First-principles data

Pb2Sn(PO4)2 (space group C2/c) was studied in vdW-DF3-opt2, where its density equals 6.67 g/cm^3 and its E_compound − E_competing phases equals 20 meV/atom.

the (001) face of silicon after addition of 2 arsenic and 4 hydrogen atoms (arrangement 41013d) was studied in PBEsol, where its energy change from the start equals -0.92 eV.